HSE06@PBE gives a neutral strontium vacancy (7-fold site) in Sr₂SnS₄ in Ama2, No. 40 (supercell of 28 atoms) a computed largest spacing between adjacent energy levels near the Fermi level of 2.604 eV and a computed occupied-unoccupied gap of 2.604 eV.